Simulation summary

NaLuS$_2$ in R$\bar{3}$m, (11$\bar{2}$0)-oriented surface, 3.9 Å thin film by SevenNet-0 (machine-learned potential) → γ$_{surf}$ 0.6 J/m^2
M'-LuTaO$_4$ in P2/c, (010)-oriented surface, 5.4 Å thin film by MACE-MPA-0 (machine-learned potential) → γ$_{surf}$ 0.7 J/m^2
Ag$_2$F in P$\bar{3}$m1, (10$\bar{1}$0)-oriented surface, 12.5 Å thin film by DFT-LDA → γ$_{surf}$ 0.9 J/m^2
RuNiAl6 in P-6m2, (11-20) surface, 8.4 Å film by GGA-PBE (remark: doubtful: it includes the strain energy of another functional's geometry) → γ$_{surf}$ 1.2 J/m^2
wurtzite ZnS, (11$\bar{2}$0)-oriented surface, 5.8 Å thin film by PET-OMat-S+D3(BJ) (machine-learned potential) → γ$_{surf}$ 0.7 J/m^2
ordered Zr$_{0.5}$Ti$_{0.5}$Si in Pmn2$_1$, (100)-oriented surface, 3.7 Å thin film by PET-OMAD-S (machine-learned potential) → γ$_{surf}$ 2.1 J/m^2
ordered CdSe$_{0.5}$Te$_{0.5}$ in Pmn2$_1$, (100)-oriented surface, 6.7 Å thin film by PBEsol+D3(BJ) → γ$_{surf}$ 0.5 J/m^2
CuZnSe$_2$ in R3m, (11$\bar{2}$0)-oriented surface, 4.0 Å thin film by SevenNet-0 (machine-learned potential) → γ$_{surf}$ 0.2 J/m^2
CoCu in R$\bar{3}$m, (11$\bar{2}$0)-oriented surface, 7.4 Å thin film by MEAM (force field) → γ$_{surf}$ 1.7 J/m^2
InAlO$_3$ in R3c, (11$\bar{2}$0)-oriented surface, 10.3 Å thin film by vdW-DF-cx (remark: doubtful: it includes the strain energy of another functional's geometry) → γ$_{surf}$ 1.7 J/m^2
MgCdZn4O6 in Cm, (010) surface, 15.1 Å film by MACE-MPA-0 (machine-learned potential) → γ$_{surf}$ 0.8 J/m^2
CaAlAs in P3m1, (11$\bar{2}$0)-oriented surface, 9.9 Å thin film by PET-MAD-S 1.6 (machine-learned potential) → γ$_{surf}$ 0.8 J/m^2